Computed values

1. intermetallic Zr₄IrGa (I422), neutral antisite zirconium on the iridium sublattice (ZrIr), 24-atom cell, chemical potentials of the pure elements: HSE06 (remark: doubtful: it includes the strain energy of another functional's geometry) defect formation energy 2.8 eV